{"compound": "a-InGaZnO (In:Ga:Zn = 5:1:3)", "system": "O atom (bonded to 4 In; 3.50 Å from the defect) at an O vacancy (charge 0; the missing O was bonded to 4 In; nearest metals In at 1.8 Å, In at 2.2 Å, In at 2.3 Å, In at 2.5 Å and In at 3.7 Å)", "method": "HSE06 on r2SCAN geometries", "remark": "such values missed their lab check; a learned potential made the glass", "quadrupole coupling C_Q of ¹⁷O [MHz]": 0.30}
{"compound": "reaction SiFCH₃* → CH₃* + SiF* on Ni-terminated δ-Ni₂Si(100) (axes b < a < c)", "method": "RPBE//rev-vdW-DF2", "remark": "not checked against measurements", "reaction energy (each species adsorbed separately) [eV]": 0.10}
{"compound": "a free-standing (011) film of 8 cation layers cut from polar orthorhombic (Pca21) HfO2", "system": "polar axis c, with 1 H2O taken up on each face and 1 × (H⁺ taken off on the positive face and H⁺ added on the negative face) per 37 Å² cell", "method": "r2SCAN on r2SCAN+rVV10 geometries", "remark": "not checked against measurements; rough, as the bare film leaves this phase", "energy change from the bare film (per cell, taking up H2O, negative if favorable) [eV]": -2.826}
{"compound": "the aqueous conversion of [Ti(H2O)7]⁴⁺ (capped trigonal prismatic, singlet) to [Ti(H2O)8]⁴⁺ (square antiprismatic, singlet)", "system": "balanced by liquid water", "method": "r2SCAN-D4/SMD//B3LYP-D4 with no outer waters", "remark": "not checked against measurements", "standard Gibbs energy change at 25 °C [kJ/mol]": 2.9}
{"compound": "a-InGaZnO (In:Ga:Zn = 3:1:1)", "system": "Ga atom (bonded to 4 O; 3.11 Å from the defect) at an O vacancy (charge +2; the missing O was bonded to 2 In and 2 Zn; nearest metals Zn at 2.2 Å, Zn at 2.7 Å, In at 2.9 Å, Ga at 3.1 Å and Ga at 3.1 Å)", "method": "LAK on r2SCAN geometries", "remark": "such values missed their lab check; a learned potential made the glass; the sign means little, as η is near 1", "quadrupole coupling C_Q of ⁷¹Ga [MHz]": 15.6}
{"compound": "adsorbed Ru(OH) on Ru(101̄1)", "method": "rev-vdW-DF2", "shortest bond from adsorbate Ru to surface Ru [Å]": 2.42, "Ru-O bond length within the adsorbate [Å]": 1.87, "O-H bond length within the adsorbate [Å]": 0.98}
{"compound": "a free-standing (-101) film of 8 cation layers cut from monoclinic (P21/c) Hf0.5Zr0.5O2", "system": "Hf and Zr in alternate planes, with 4 H2O taken up on each face per 35 Å² cell", "method": "one-shot HSE06 on r2SCAN+rVV10 orbitals and geometries", "remark": "not checked against measurements; some molecules are loosely bound and turn easily; sensitive to the arrangement of H", "change in ionisation energy from the bare film (from the bulk band edge, mean of both faces) [eV]": 0.24}
{"compound": "CN adsorbed on Al/Ni-terminated NiAl(110) precovered with 10.7 O per nm²", "system": "0.94 nm² cell", "method": "r2SCAN+rVV10//rev-vdW-DF2", "remark": "the same calculation in rev-vdW-DF2 missed its lab check on clean surfaces; the surface itself rearranges", "formation energy (against CH4(g), NH3(g) and H2(g)) [eV]": 2.57, "change in adsorption energy from the clean surface (positive if weaker) [eV]": 0.19}
{"compound": "gas-phase dissociative electron attachment e⁻ + MoO2Cl(OMe) → MoO2Cl + OCH3⁻", "method": "PBE0-D3(BJ)//ωB97X-D3(BJ)", "remark": "not checked against measurements", "thermochemical threshold energy at 0 K [eV]": 2.68}
{"compound": "second transition state in the aqueous cleavage of the Si-O bond of SiH(OH)2-OSiH3 (a cluster model of hydrogen silsesquioxane) by HF2⁻", "system": "3 further explicit waters, etchant at 1 mol/L, associative path; at this point: Si-O breaks and H transfer", "method": "B3LYP-D4/C-PCM", "Si-O distance (bond to the leaving group) [Å]": 1.961, "magnitude of the imaginary frequency [cm-1]": 129}
{"compound": "adsorbed NH₂N on Mo(111)", "method": "rev-vdW-DF2", "remark": "this method missed its lab check", "formation energy (against NH3(g) and H2(g)) [eV]": 0.07}
{"compound": "TiN (100), bare", "system": "reaction Ru(chd)(CO)3 → Ru(chd)(CO)2* + CO* (Ru(chd)(CO)3 = tricarbonyl(1,3-cyclohexadiene)ruthenium) at a full inhibitor layer of bis(dimethylamino)dimethylsilane (bound by SiMe2(NMe2)2 → SiC4H12N* + C2H6N*; 1.1 per nm²), less one molecule per cell,, surface cell area 1.78 nm², p = 10 Pa", "method": "transition-state theory on rev-vdW-DF2//r2SCAN+rVV10", "remark": "not checked against measurements; no saddle was found; the product can fall back, so it assumes a further step that takes 1 s; the products lie above the transition state; with estimated vibrations", "log10 of the net rate per site in s⁻¹, ignoring competing reactions (150 °C)": -13.5, "log10 of the net rate per site in s⁻¹, ignoring competing reactions (250 °C)": -13.8, "log10 of the net rate per site in s⁻¹, ignoring competing reactions (350 °C)": -14.1}
{"compound": "loss of NiPr₂ from InCl₂(NiPr₂) to give InCl₂ in the gas phase", "method": "B2GP-PLYP-D3(BJ)//ωB97X-D3(BJ)", "remark": "not checked against measurements", "bond dissociation energy at 0 K [eV]": 2.51}
{"compound": "gaseous W(NtBu)2(NMe2)2⁺", "system": "doublet, cation of: bis(tert-butylimido)bis(dimethylamido)tungsten (BTBMW)", "method": "ωB97X-D3(BJ)", "shortest W-N distance (center to ligand) [Å]": 1.736, "longest W-N distance (center to ligand) [Å]": 2.046, "smallest N-W-N angle [degrees]": 99, "largest N-W-N angle [degrees]": 115}
{"compound": "amorphous SiO₂ with a methylated surface, used as a model of SiOCH, having 2.8 Si-CH₃ and 1.4 OH per square nanometer", "system": "FC6H4NH2 adsorbed, 1.45 nm² supercell", "method": "optB88-vdW//r2SCAN+rVV10", "remark": "not checked against measurements; one patch of a glass that a learned potential made; the slab may have a lower form", "molecular adsorption energy (negative if bound) [eV]": -1.15}
{"compound": "monoclinic (P21/c) Hf0.5Zr0.5O2 with La on 3.12% of the cation sites and F on 1.56% of the anion sites", "system": "stress-free, one quasi-random Zr16Hf15LaO63F cell", "method": "r²SCAN", "mean static permittivity (at fixed strain)": 19.2, "lowest principal static permittivity (at fixed strain)": 15.8, "middle principal static permittivity (at fixed strain)": 20.1, "highest principal static permittivity (at fixed strain)": 21.7}
{"compound": "β-Si₃N₄(0001) covered with NH₂ (6.0 nm⁻²) and NH (6.0 nm⁻²)", "system": "band of the bend of NH bonded to two Si (the lower in wavenumber of 2 such; one mode per cell) at the reacting site before the step N-H* + SiMe3Cl → N-SiMe2Cl* + CH4, cell area 1.5 nm²", "method": "rev-vdW-DF2", "remark": "such values missed their lab check in r2SCAN+rVV10; less sure, as it couples to atoms that were held", "harmonic wavenumber [cm-1]": 781}
{"compound": "Co", "space_group": "P63/mmc", "system": "cleavage through a sheet of Mo on Co sites in the (0001) plane, 4.78 Mo per nm² or 1 per 4 primitive cells of the plane, neutral cell, cut between atomic planes 1.98 Å apart", "method": "r2SCAN on rescaled PBEsol geometries", "remark": "not checked against measurements", "relaxed work of separation (both faces together) [J/m²]": 4.42}
{"compound": "the aqueous cleavage of the Ge-O bond of GeH3-OH by HCl", "system": "3 further explicit waters, etchant at 1 mol/L, its parts already together, associative path", "method": "ωB97M-V/C-PCM//B3LYP-D4", "remark": "this method missed its lab check; no saddle was found, so a constrained structure stands in for it", "Gibbs energy of the second transition state relative to the separated reactants (Ge-O breaks, 25 °C) [kJ/mol]": 2.4}
{"compound": "gaseous HfCp2Br2⁺", "system": "doublet, cation of: dibromobis(cyclopentadienyl)hafnium", "method": "ωB97X-D3(BJ)", "shortest Hf-C distance (center to ligand) [Å]": 2.489, "longest Hf-C distance (center to ligand) [Å]": 2.564, "Hf-Br distance (center to ligand) [Å]": 2.487, "Br-Hf-Br angle [degrees]": 99, "smallest Br-Hf-Cp angle [degrees]": 107, "largest Br-Hf-Cp angle [degrees]": 110}
{"compound": "a-InGaZnO (In:Ga:Zn = 1:3:6)", "system": "O atom (bonded to 1 Ga and 3 Zn; 3.30 Å from the defect) at an O vacancy holding two H (charge 0; as two H on metals; the missing O was bonded to 1 In, 1 Ga and 1 Zn; nearest metals Ga at 2.2 Å, Zn at 2.2 Å, In at 2.3 Å, Zn at 3.3 Å and Zn at 3.5 Å)", "method": "LAK on r2SCAN geometries", "remark": "such values missed their lab check; a learned potential made the glass", "quadrupole coupling C_Q of ¹⁷O [MHz]": -0.77}
{"compound": "amorphous InGaZnO₄ with a low mass density of 4.75 g cm⁻³", "system": "O atom (bonded to 1 Ga and 2 Zn; to 1 In, 1 Ga and 2 Zn without the defect; 2.28 Å from the defect) at interstitial H (charge -1; as a hydroxyl; nearest metals Ga at 2.5 Å, Zn at 2.5 Å, Ga at 2.9 Å, Zn at 2.9 Å and Zn at 3.2 Å)", "method": "r²SCAN", "remark": "such values missed their lab check; a learned potential made the glass; metals trap two of the electrons, and in HSE06 such forms are almost never as stable as charge +1; includes a lasting rearrangement of the glass", "quadrupole coupling C_Q of ¹⁷O [MHz]": 4.65, "field-gradient asymmetry η": 0.55}
{"compound": "clean W(110)", "system": "Cl atom (in Cl4Ta; bonded to Ta) of reacted TaCl5 (split into Cl4Ta (on W) and Cl (on W)), surface coverage 0.88 nm⁻²", "method": "PBEsol ΔSCF on r2SCAN+rVV10 geometries", "remark": "its lab check passed, but had no case like this; other products may be lower", "core-level Cl 2p3/2 binding energy (from the Fermi level, calibrated to one measured line) [eV]": 198.49}
{"compound": "SiO₂/Si(001) interface", "system": "Si atom (bonded to 1 F at 1.57 Å and 3 O at 1.60 Å; bonded to the added F; 3.7 Å into the amorphous SiO2 from the interface) at an O dangling bond (backed by one Si) with F in place of the O (charge 0; 3.9 Å into the amorphous SiO2 from the interface) in a stack", "method": "HSE06 ΔSCF", "remark": "atoms' shifts narrowly missed their lab check; one small model of the interface; the frozen core made Si's shifts 12% too large in test molecules", "core-level Si 2p binding-energy shift (relative to the same atom without the defect) [eV]": 0.66}